tetragonal LaRu2Ge2 (space group I4/mmm) by GGA-PBEsol -> DOS within ~0.2 eV of E_F 0.466 states/eV per atom, directionally averaged bare plasma frequency 4.125 eV, intraband plasma energy for polarisation parallel to the basal plane 3.228 eV, ħω_p,c 5.497 eV, bulk resistivity × MFP, directional mean 16.28 10⁻¹⁶ Ω m², basal-plane ρλ 25.31 10⁻¹⁶ Ω m²